Computed values

aqueous-phase [La(C5H7O2)(OH)(H2O)4]+, distorted pentagonal bipyramidal, singlet, ligand bound by 2 carbonyl O; ligand, in any protonation state: acetylacetonate; B3LYP-D4/C-PCM with no outer waters; highest harmonic vibrational frequency: 3872 cm⁻¹
the gas-phase ligand exchange SiH2I2 + SiH2I2 → SiHI3 + SiH3I; PW6B95-D3(BJ)//ωB97X-D3(BJ) (remark: not checked against measurements); reaction enthalpy ΔHr (298 K): -0.1 kJ/mol
beta-gallia, complex of a Mg dopant on a Ga site and a Ga vacancy, on the Ga site with 4 O neighbours at a mean 1.84 Å and the Ga site with 6 O neighbours at a mean 2.00 Å, net spin 1 μB at charge +1 and 2 μB at charge 0, in a metastable form at charge +1 and 0; DD-r2SCAN (remark: the same atoms are lower as another defect; may be a broken-symmetry spin state; one charge is never the lowest (negative U); the pair isn't bound at some charges; the host also self-traps holes; such values missed their lab check); vertical PL energy, valence band hole captured by the defect at q = 0: 0.61 eV; vertical photoionization energy for hole emission from charge state +1: 3.22 eV
gas-phase protolysis Sc(MeCp)3 + HI → Sc(MeCp)2I + MeCpH, MeCpH: 1-methylcyclopentadiene; PBE0-D3(BJ)//ωB97X-D3(BJ) (remark: the same calculation in ωB97M-V missed its lab check on activation energies); activation enthalpy at 298 K relative to the separated reactants on the singlet surface: -10.3 kJ/mol
copper dialuminide (space group I4/mcm), substrate-free layer, 3.11 nm thick, parallel to the (110) plane, 29 atomic layers, both faces Al-terminated and cut 1.35 Å above the next Al layer, with 4.9 H atoms/nm² adsorbed in an ordered layer on the top face, 300 K, current along [001], by projection on atomic spheres; r2SCAN meta-GGA; layer-resolved ballistic conductance fraction (layer 12 from the top, Al plane): 1.6 %; layer-resolved ballistic conductance fraction (layer 13 from the top, Al plane): 3.5 %; layer-resolved ballistic conductance fraction (layer 14 from the top, Al plane): 1.6 %; layer-resolved ballistic conductance fraction (layer 15 from the top, Cu plane): 8.0 %; layer-resolved ballistic conductance fraction (layer 16 from the top, Al plane): 1.6 %; layer-resolved ballistic conductance fraction (layer 17 from the top, Al plane): 3.5 %
α-cristobalite SiO2(101) with 4.9 single silanols per nm², band of the O-H stretch of OH bonded to Hf (the 3rd highest in wavenumber of 3 such; one mode per cell) at the reacting site before the step Hf-O-H* + Ti(OMe)4 → Hf-O-Ti(OMe)3* + MeOH (earlier: HfCl4 binds at O-H and loses Cl as HCl, then H2O replaces the grafted group's Cl with OH, releasing HCl (three times)), 1.6 nm² cell; DFT (PBEsol); average length of the stretching bonds: 0.973 Å
RuF5 on Ru(0001) with 5.9 preadsorbed CH3 per nm², 1.02 nm² cell; RPBE//rev-vdW-DF2 (remark: the same calculation in rev-vdW-DF2 missed its lab check on clean surfaces); E_ads (negative if bound): -2.30 eV; ΔE_ads relative to the clean surface (positive = weaker adsorption): 0.52 eV
monoclinic zirconium oxide, complex of a Hf dopant on a Zr site and an O interstitial, charge +1, spin 1/2, about C1 symmetry, nucleus: O with 1 O at 1.37 Å, 2 Zr at 2.19 to 2.58 Å and 1 Hf at 2.81 Å, part of the defect and with the most spin; DD-PBE0 on HSE06 geometries (remark: this charge is never the stable one); isotropic hyperfine interaction with the oxygen-17 nucleus: -39.5 MHz; ¹⁷O anisotropic hfi parameter (A∥ − a)/2: -101 MHz; spin density integrated over the atom's Voronoi cell: 0.543 electrons